DFT results

According to GGA-PBEsol, Pd2AuIn [P4_2/mmc] has a volume of 16.4 Å³/atom.